Simulation summary

Au₃BiInNi in No. 156
functional: HSE06
density of electronic states g(E) within roughly 0.2 eV on either side of the Fermi level: 0.296 states/eV per atom

Ti2TaW5 in P42/mmc
functional: PBEsol
atomic volume: 15.7 Å^3/atom

orthorhombic Ni₂Si, -2.25% biaxial strain in the (100) plane, other dimensions held
functional: r2SCAN
mean nearest-neighbour distance: 2.256 Å
shortest Si–neighbor distance in the first coordination shell: 2.240 Å
maximum first-shell bond length around silicon: 2.706 Å

AuPt₉Sn₂ in No. 123
functional: PBEsol
remark: without LO-TO splitting
highest optical phonon frequency at Γ: 183 cm^-1